First-principles data

a-SnO2 with interstitial H, S2 (156-atom structural model) by r²SCAN (remark: a learned potential made the glass; not checked against measurements) -> mean energy over all O sites, relative to the most stable form found (charge +1) 1.12 eV, standard deviation of the energy over all O sites (charge +1) 0.46 eV